First-principles data

- bare W(110) versus amorphous Si3N4 with 4.3 NH2 and 4.3 NH per nm², initial uptake of (cyclopentadienyl)trimethoxohafnium after the inhibitor acetic acid (100 Pa; a layer with a one-molecule gap in each cell wherever it stays), precursor at 10 Pa: transition-state theory on r2SCAN+rVV10 (no better than guessing on published processes) (remark: this method missed its lab check on sticking probabilities; first steps on ideal surfaces, not a film's selectivity; one patch of a glass that a learned potential made; the slab has a lower form; this approach missed its lab check on selectivity; uptake on Si3N4 may be too low; uptake on W(110) may be too low) log10 of the ratio of the uptake rate on W(110) to that on Si₃N₄ at 150 °C -15.4, log10 of the ratio of the uptake rate on W(110) to that on Si₃N₄ at 250 °C -12.6, log10 of the ratio of the uptake rate on W(110) to that on Si₃N₄ at 350 °C -10.7